crystal  space group  case  theory  remark  result
BaCaRh6Ge4  P6/mmm  -  DFT (PBEsol)  doubtful  density of states within about 0.4 eV of the Fermi level 0.430 states/eV per atom
Sc3Zr2Co2  C2/m  (001) surface, 14.9 Å film  BEEF-vdW  -  density of states within about 0.2 eV of the Fermi level 1.354 states/eV per atom